{"compound": "diamond cubic elemental silicon", "system": "substitutional tantalum impurity, total spin moment of 0 μB in the +1 charge state and 1 μB in the 0 charge state", "expt.": "Si (Fd-3m): defect level above the valence band 0.58 eV (for Ta, donor), defect level below the conduction band 0.43 eV (for Ta, donor)", "method": "HSE06 hybrid DFT", "transition level above valence band (+1/0) [eV]": 0.35, "transition level below conduction band (+1/0) [eV]": 0.79}
{"compound": "Ru adatom on a freestanding 2H-WS2 monolayer", "method": "HSE06 hybrid DFT", "remark": "a hybrid suits the metal reservoir poorly; not checked against measurements", "formation energy when neutral (from hcp Ru) [eV]": 3.60}
{"compound": "hexagonal gallium mononitride", "system": "rhodium incorporated on the gallium sublattice, total spin moment of 2 μB in the 0 charge state and 3 μB in the -1 charge state", "method": "HISS", "remark": "this method missed its lab check", "transition level above valence band (0/-1) [eV]": 2.15, "transition level below conduction band (0/-1) [eV]": 1.91}
{"compound": "gas-phase reaction Mo(MeCp)(CO)2(NO) → Mo(CO)2(NO) + MeCp", "method": "a collision-limit estimate on ωB97M(2)//PBE0-D3(BJ)", "remark": "not checked against measurements; far from the other functionals", "log10 of an upper bound on the high-pressure rate constant in s⁻¹ (200 °C)": -37.9, "log10 of an upper bound on the high-pressure rate constant in s⁻¹ (300 °C)": -27.6, "log10 of an upper bound on the high-pressure rate constant in s⁻¹ (400 °C)": -20.4}